ωB97M-V//ωB97X-D3(BJ) run on GeCl2⁺ + NH3 dissociation channel of isolated GeCl2(NH3)⁺ (remark: not checked against measurements) finished: dissociation energy at 0 K = 2.29 eV
ωB97M-V//ωB97X-D3(BJ) run on the gas-phase dissociation CuCp(NMe3)⁺ → CuCp⁺ + NMe3 (remark: not checked against measurements) finished: dissociation energy at 0 K = 2.35 eV